First-principles data

EuV₂O₂F₈ (space group P1̄) | r2SCAN+rVV10 | transport spin polarization P_t 100 %
Sc₂Rh₃Ga (space group P3̄m1) | r2SCAN meta-GGA | Sc–Rh nearest-neighbor distance 2.63 Å | Rh–Ga nearest-neighbor distance 2.65 Å